{"formula": "Ti3WCo2Ge3", "sg": "Amm2", "xc": "r²SCAN", "V/N [Å^3/atom]": 14.2}
{"formula": "La2GeCl2", "sg": "R-3m", "case": "biaxial ε_∥ = +1.6%, (0001) plane", "xc": "rev-vdW-DF2", "average electron effective mass [m_e]": 0.40}
{"formula": "MnGaAl3", "sg": "Imma", "case": "-0.75% biaxial strain in the (001) plane", "xc": "optPBE-vdW", "net magnetic moment μ [μB/atom]": 0.10}
{"formula": "vanadium pentasulfide (V2S5)", "sg": "Pmmn", "xc": "r2SCAN+D3(BJ)", "median energy of optical transitions [eV]": 2.576}
{"formula": "HfZr2CoNi2Al3", "sg": "Amm2", "xc": "optB88-vdW", "density of states within about 0.2 eV of the Fermi energy [states/eV per atom]": 0.702}
{"formula": "C4H12Sb10S8", "sg": "P-1", "case": "at 2 GPa", "xc": "r2SCAN+D3(BJ)", "calculated band gap E_g [eV]": 0.73}
{"formula": "Cd5SnS5Se", "sg": "Pm", "xc": "PET-OMat-S (machine-learned potential)", "V/N [Å^3/atom]": 22.0}
{"formula": "PbSn2HgTe4", "sg": "Imma", "case": "Imma-type order, 62% pairs of dissimilar atoms", "xc": "SOGGA", "remark": "doubtful: it includes the strain energy of another functional's geometry", "E_form [eV per atom]": -0.21}